| Compound | Symmetry | System | Theory | Remark | Result |
|---|---|---|---|---|---|
| scandium nickel phosphide (ScNiP) | Pnma | Nᵢ defect | r2SCAN meta-GGA | - | N–host binding energy for a single guest atom -0.77 eV; volume change on inserting one N atom 9.1 Å^3; change in total cell magnetisation on addition of one nitrogen atom 0.00 μ_B |
| Pb3SnTe4 | R3m | no spin | HSEsol | - | computed smallest direct band-gap energy E_g,dir 0.29 eV; crystal density 7.85 g/cm^3 |
| SrCu2GeSe4 | Ama2 | neutral Se vacancy, Se-rich | r2SCAN meta-GGA | - | defect formation energy 1.77 eV |
| MnCoB3 | Cmcm | (111) surface | r2SCAN meta-GGA | - | surface energy per unit area 2.02 J m-2 |
| In₄CdSb₄Se | R3m | Pᵢ defect | a hydrogen-like model (on r²SCAN+rVV10's band mass) | a hydrogen-like estimate | acceptor CTL w.r.t. VBM 0.03 eV; trap depth of the deepest defect level, relative to the nearest band edge 0.03 eV |
| zirconium silver nitride (Zr₃AgN) | Pm3̄m | - | r2SCAN meta-GGA | - | average volume per atom 17.8 Å³ per atom |
| La12Sn5Se28 | P1 | - | r²SCAN+rVV10 | - | net magnetization 0.00 μB/atom |
| calcium oxide (CaO) | - | - | r²SCAN+U ΔSCF, scaled to measurement | - | predicted lowest Ce³⁺ 4f → 5d excitation energy 2.44 eV |
| Sc₃SbN₂ | P6₃/mmc | - | r²SCAN+rVV10 | - | ΔH_f -1.73 eV per atom |
| YCoNi intermetallic | Imma | (121) face | r2SCAN meta-GGA | - | surface energy per unit area 1.60 J m-2 |
| Mg₅Zn₆ intermetallic | Cmmm | (131) face | r2SCAN meta-GGA | - | surface energy per unit area 0.76 J m-2 |
| lithium ruthenium tantalum oxide (Li₃₂RuTa₃₁O₆₄) | Amm2 | - | r2SCAN meta-GGA | - | ΔH_f -2.55 eV per atom |
| barium lanthanum silver selenide (BaLaAgSe₃) | Cmcm | (001) face | r²SCAN+rVV10 | - | surface energy per unit area 0.71 J m-2 |
| ε-Hf₃N₂ | - | (011̄5) face | r2SCAN meta-GGA | on (01−15), next to Hf | kinetic barrier to dissociation of surface-bound H₂ with the r2SCAN meta-GGA 0.04 eV; adsorption energy ΔE_ads of H₂ dissociated into neighboring fragments, calculated with r2SCAN -1.79 eV; r2SCAN TS energy for H₂ dissociation relative to the gas-phase molecule and clean surface -0.15 eV |
| barium samarium indium selenide (Ba₂SmInSe₅) | Cmc2₁ | (113) face | r²SCAN+rVV10 | may be polar | surface energy per unit area 0.66 J m-2 |
| iron gallium silicide (Fe₃Ga₄Si) | P1̄ | - | r2SCAN meta-GGA | - | ΔH_f -0.02 eV per atom |
| BeZn₇Cd₁₆Se₁₆S₈ | Pm | - | HSEsol | - | net magnetization 0.00 μB/atom |
| ordered GeTe₀.₅Se₀.₅ | Pm | Mgᵢ defect | the study of a defect (r²SCAN+rVV10, against HSE06's band edges) | - | E_form (mid-gap Fermi level, growth conditions favoring the defect) 2.77 eV; interstitial formation energy at mid-gap (elemental reference) 0.27 eV |
| Al₃₁YC₁₆Se₈S₈ | P1 | - | r2SCAN meta-GGA | - | ΔH_f -0.63 eV per atom |
| Ca₃Pt₄Cd₈ intermetallic | Fm3̄m | - | r2SCAN meta-GGA | - | shear modulus 27 GPa; Young's modulus 73 GPa |
| Y₂Ni₅Cu₅ intermetallic | Pmmm | (001) face, spin polarisation off | RPBE | - | surface energy per unit area 1.38 J m-2 |
| Hg4SeS3 | Pmn21 | - | r²SCAN with spin-orbit coupling | - | E_g (r2SCAN+SOC) 0.00 eV |
| TaSe3 | P21/m | - | r²SCAN+rVV10 | - | ΔH_f -0.76 eV per atom |
| LaMgH5 | Cmcm | - | r2SCAN meta-GGA | - | crystal density 4.04 g/cm^3; decomposition energy (negative if stable) 19 meV atom⁻¹; cohesive energy E_c 2.96 eV per atom |